According to PBEsol, NbTa2Si6 (space group C222) (remark: doubtful: it includes the strain energy of another functional's geometry) has an energy of mixing from TaSi2 and NbSi2 in the P6222 structure of -1.216 meV/atom.